Computed values

At the r2SCAN level, a Se-for-N substitution (SeN) (site 1 of 7) in monoclinic NbTi5ZrN7 (Cm, No. 8) (on 1 of 21 sublattice sites) shows an a-axis lattice constant of 10.26 Å, a length of lattice vector b of 3.087 Å, a cell parameter along the c axis of 9.258 Å, an average distance from the dopant site to its 6 nearest neighbors of 2.420 Å and a ΔV_atom/V_atom of 3.548 %.
According to SCAN+rVV10, a P-for-Se substitution (PSe) (site 1 of 4) in 6R-TaSe2 (on 1 of 16 sublattice sites) (remark: doubtful: the cells may differ in a second way, such as a distortion that only some of them made, so their differences needn't come from the stated change) has a DOS within ~0.4 eV of EF of 0.487 states/eV per atom.